Computed values

Formula  Symmetry  Theory  Atomic volume [Å3/atom]
Mg2TiGeO6  R3  DFT (r2SCAN)  10.0